Formula  Space group  Functional  Bulk modulus [GPa]
Pd4B  P63/mmc  r2SCAN meta-GGA  168
Sr5Ir16O32  Cm  r2SCAN meta-GGA  74